Calculated properties

Q: What does r²SCAN give for Al5BiAs2Se3 (Pmm2)?
A: The reciprocal of the direction-averaged inverse hole effective mass is 0.258 m_e and the enthalpy of mixing ΔH_mix from the Pmm2 end members Al5As3Se3 and Al5Bi3Se3 is 19.70 meV/atom.

Task: estimate the r²SCAN result for Hg3BeS4 (P-43m, cubic).
Answer: reciprocal of the direction-averaged inverse hole effective mass 0.885 m_e

Q: What does EV93 give for SnKF3 (P21/m, monoclinic) (remark: doubtful)?
A: The reciprocal of the direction-averaged inverse hole effective mass is 2.632 m_e.

Task: estimate the optB88-vdW result for Sn3S2Se4 (P3m1).
Answer: reciprocal of the direction-averaged inverse hole effective mass 0.597 m_e

Task: estimate the optB88-vdW result for post-aragonite SrCO3.
Answer: reciprocal of the direction-averaged inverse hole effective mass 1.732 m_e

Q: What does DFT-LDA give for SnSi4Ge5 (Imm2, orthorhombic) (remark: doubtful: the gap is so narrow that the bands may be inverted)?
A: The reciprocal of the direction-averaged inverse hole effective mass is 0.157 m_e.

Q: What does GGA-PBEsol give for HfZrCo2As2 (P-4m2)?
A: The reciprocal of the direction-averaged inverse hole effective mass is 1.183 m_e, the G_VRH is 90.09 GPa, the Hill Young's modulus EH is 229.7 GPa, the C11 is 288.2 GPa and the C12 is 116.7 GPa.

Q: What does r²SCAN give for AlKC2O6 (R-3, rhombohedral) (remark: doubtful)?
A: The reciprocal of the direction-averaged inverse hole effective mass is 4.117 m_e.